DFT results

compound & space group & functional & cell volume per atom [Å3/atom] \\
\hline
Sc4Y4As4BiSb3 & R3m & PET-OMat-S (machine-learned potential) & 25.3 \\
quaternary Heusler MnFeCoSi & - & PET-OMat-S (machine-learned potential) & 11.0 \\